Simulation summary

| compound | method | remark | stacking fault energy [J/m²] |
|---|---|---|---|
| the extrinsic stacking fault on (1 1 1) with displacement vector 1/6[1 1 -2] on each of two planes in fcc Au | r2SCAN | not checked against measurements | 0.033 |
| superlattice intrinsic stacking fault on (1 1 1) with displacement vector 1/3[-1 -1 2] in L12 Al3Sc | r2SCAN | not checked against measurements | 0.223 |
| extrinsic stacking fault on (1 1 1) with displacement vector 1/6[1 1 -2] on each of two planes in fcc Ir | r2SCAN | not checked against measurements | 0.409 |
| extrinsic stacking fault on (1 1 1) with displacement vector 1/6[1 1 -2] on each of two planes in fcc Cu | RPBE | not checked against measurements | 0.042 |
| stacking fault on (1 1 0) with displacement vector 1/4[1 -1 1] in C11b WSi2 | PBEsol | not checked against measurements | 0.475 |
| the superlattice extrinsic stacking fault on (1 1 1) with displacement vector 1/3[-1 -1 2] on each of two planes in L12 Al3Lu | PBEsol | not checked against measurements | 0.098 |
| extrinsic stacking fault on (1 1 1) with displacement vector 1/6[1 1 -2] on each of two planes in fcc Al | PBEsol | not checked against measurements | 0.115 |